Computed values

compound; space group; system; functional; remark; result
slab model of the orthorhombic Pca21 Hf0.5Zr0.5O2 (111) surface (free-standing, 5 cation layers); -; c is the polar axis, cation planes alternate between Hf and Zr, in-plane strain -1.5% (biaxial), nothing adsorbed; r2SCAN+rVV10; this method missed its lab check; "relative change in interlayer spacing from the bulk value for cation layers 1 and 2 (layer 1 at the positive face of the polarisation) 0.5 %; relative change in interlayer spacing from the bulk value for cation layers 2 and 3 (layer 1 at the positive face of the polarisation) 0.7 %; relative change in interlayer spacing from the bulk value for cation layers 3 and 4 (layer 1 at the positive face of the polarisation) 0.7 %; relative change in interlayer spacing from the bulk value for cation layers 4 and 5 (layer 1 at the positive face of the polarisation) 0.4 %"
germanium triphosphide; R-3m, #166; -; r2SCAN + Boltzmann transport with electron-phonon scattering; this method missed its lab check; "ρph along the a axis at 295 K 28.1 μΩ·cm; phonon-limited electrical resistivity along c at 295 K 13.5 μΩ·cm; phonon-limited electrical resistivity at 295 K from the direction-averaged conductivity 20.7 μΩ·cm; electron mean free path at 295 K, ρλ/ρph 10.3 nm"
rutile cell of 8 TiO2 formula units with substitution of 1 Al for Ti and 1 F for O; -; coherent (110) epitaxy on RuO2, most stable of the configurations tested, Cm, axes in the ideal rutile setting with a ≤ b; PBEsol; the same calculation in PBEsol on the r2SCAN+rVV10 structure missed its lab check; "a-axis high-frequency permittivity ε∞ 6.47; ε^∞_bb 6.47; ε∞ (E ∥ c) 7.04"
beta-silicon nitride; -; Ga(Si), lowest-energy configuration for each charge state; r2SCAN; not checked against measurements; "(−/0) acceptor level above the valence band 0.21 eV; shift per unit pressure of the (0/-1) defect level measured from the valence band edge, ET − EV 0 meV/GPa; ∂(E_CBM − ε(0/-1))/∂P 14 meV/GPa"
intermediate in the aqueous cleavage of the Si-Si bond of Si(SiH3)F2-SiH3 (a cluster model of silicon) by HF with HCl; -; "3 further explicit waters, etchant at 1 mol/L, its parts already together, associative path; at this point: adduct"; B3LYP-D4/C-PCM; -; Si–Si distance to the leaving group 2.351 Å
H-terminated Si0.5Ge0.5(100)-(2×1) with one H per dimer atom; -; "etch step (*Si)2Si(OH)2 + H2O(g) → (*Si)Si(OH)3 + *SiH (H2O breaking the Si-Si back bond; once the site has reacted with 1 H2O), initial d(Si–O) = 1.64 and 1.65 Å, d(Si–Si) = 2.36 and 2.36 Å at the reacting Si, 2.36 Å bond cleaved, 1.22 nm² supercell"; HSE06-D3(BJ)//r2SCAN+rVV10; "r2SCAN+rVV10 missed its lab check on barriers; one random arrangement of the alloy"; "forward barrier from the adsorbed state 1.31 eV; E(TS) − E(separated reactants) 0.81 eV; reverse barrier height 1.58 eV"
amorphous Al2O3 with 7.2 OH per nm²; -; "reaction Mo(C6H6)2 → Mo(C6H6)* + C6H6 at a full inhibitor layer of acetylacetone (enol) (bound by Hacac + OH* → C5H7O2* + H2O; 3.6 per nm²), less one molecule per cell,, 1.11 nm² cell, gas at 10 Pa"; transition-state theory on rev-vdW-DF2//r2SCAN+rVV10; "not checked against measurements; a lower path may exist; from a constrained structure, not a true saddle; one patch of a glass that a learned potential made; the constraint may raise the top; the slab has a lower form; the true top may be higher; with estimated vibrations"; base-10 logarithm of the unimolecular rate constant from the adsorbed state in s⁻¹ at 250 °C -10.3
amorphous InGaZnO4; -; "In atom (neighbours O at 2.00, 2.01, 2.03 and 2.09 Å; nearest metal Zn at 3.04 Å; 1.96 Å from the defect) at an O vacancy (charge +2; the missing O was bonded to 2 In and 1 Zn; nearest metals In at 2.0 Å, In at 2.1 Å, Zn at 2.8 Å, Zn at 3.5 Å and Ga at 3.6 Å)"; r2SCAN; "not checked against measurements; a learned potential made the glass; includes a lasting rearrangement of the glass; without the cell's charged background, about 0.2 eV higher per unit of positive charge; with the core hole its sign may differ"; "In 1s BE shift (initial state only) vs. mean In BE of the defect-free film 0.41 eV; initial-state ΔBE(In 1s) vs. the same atom without the defect 0.84 eV"